Computed values

Compound; System; Method; H-Al distance at the transition state (a bond that the reaction forms) [Å]; C-As distance at the transition state (a bond that the reaction forms) [Å]; C-H distance at the transition state (a bond that the reaction breaks) [Å]; Lower bound on the transition state's imaginary frequency [cm-1]
otherwise uncovered AlAs(110); "reaction CH3* → CH2* + H* (decomposition of an adsorbed fragment; the group's H moves to a surface Al atom that is two bonds from its site, and its C atom bonds to a surface As atom that is bonded to its site) at two bonded surface atoms (Al-CH3 and As-H), 1.36 nm² cell"; r²SCAN+rVV10; 1.67; 2.94; 2.11; 731